Mn3Fe2NiAl6 (Cmmm, No. 65) by DFT (PBEsol) => average DOS within approximately ±0.4 eV of the Fermi level 0.584 states/eV per atom, spin polarization around the Fermi energy -29.11 %, arithmetic mean of the Voigt and Reuss shear moduli 111.3 GPa, Young's modulus (Voigt–Reuss–Hill average) 273.1 GPa, max. Γ phonon freq. (computed cell) 389.6 1/cm, maximum site-projected spin moment 2.343 μB
BaNbO3 (Cmmm), on the lattice of SrNbO3 by rSCAN => average DOS within approximately ±0.4 eV of the Fermi level 0.234 states/eV per atom
W4AlC (I422, No. 97) by MS-PBEl => average DOS within approximately ±0.4 eV of the Fermi level 0.587 states/eV per atom
Pd (Fm-3m) by HSE12s => average DOS within approximately ±0.4 eV of the Fermi level 1.405 states/eV per atom
CoGe2 (Fm-3m, No. 225) by DFT (PBEsol) (remark: doubtful) => average DOS within approximately ±0.4 eV of the Fermi level 0.483 states/eV per atom
Ba5Ga (P4/mmm, No. 123) by DFT (PBEsol) => average DOS within approximately ±0.4 eV of the Fermi level 1.370 states/eV per atom
Ta3Se2 (I4/mmm, No. 139) by rVV10 => average DOS within approximately ±0.4 eV of the Fermi level 0.558 states/eV per atom
ZrTaSe4 (C2/m, No. 12) by vdW-DF-cx => average DOS within approximately ±0.4 eV of the Fermi level 0.390 states/eV per atom
TaNi2 (Fd-3m) by DFT (PBEsol) => average DOS within approximately ±0.4 eV of the Fermi level 1.230 states/eV per atom, max. Γ phonon freq. (computed cell) 408.2 1/cm
BaPdZnSi (R3m, No. 160) by r2SCAN meta-GGA => average DOS within approximately ±0.4 eV of the Fermi level 0.515 states/eV per atom, max. Γ phonon freq. (computed cell) 313.0 1/cm
Pd2InF8 (C2/m, No. 12) by r2SCAN+rVV10 => average DOS within approximately ±0.4 eV of the Fermi level 0.216 states/eV per atom
TiMnPt2 (I4/mmm) by BEEF-vdW => average DOS within approximately ±0.4 eV of the Fermi level 0.766 states/eV per atom, spin polarization around the Fermi energy -45.20 %, maximum site-projected spin moment 3.492 μB
BaSrMg2Zn4Ge4 (C2/m) by DFT (PBEsol) => average DOS within approximately ±0.4 eV of the Fermi level 0.233 states/eV per atom, max. Γ phonon freq. (computed cell) 235.7 1/cm, excess enthalpy over a mechanical mixture of P-3m1 SrMgZn2Ge2 and P-3m1 BaMgZn2Ge2 3.480 meV/atom
ScZrGe2As2 (P4mm, No. 99) by r2SCAN-L => average DOS within approximately ±0.4 eV of the Fermi level 0.533 states/eV per atom
Ta2Ti4C3N3 (P3m1, No. 156) by r2SCAN meta-GGA => average DOS within approximately ±0.4 eV of the Fermi level 0.319 states/eV per atom
W3VSi2C6 (P3m1, No. 156), at 5 GPa by mBEEF => average DOS within approximately ±0.4 eV of the Fermi level 0.463 states/eV per atom